compound & symmetry & system & theory & lattice constant a [Å] & lattice constant c [Å] & density [g/cm³] & mean distance to the nearest neighbour [Å] & shortest distance from Sb to its first shell of neighbours [Å] & longest distance from Sb to its first shell of neighbours [Å] \\
\hline
Au$_{2}$In$_{2}$BiSb & P$\bar{4}$m2, #115 & +2% biaxial strain parallel to (001) & r²SCAN & 4.874 & 6.613 & 10.09 & 2.919 & 3.034 & 3.447 \\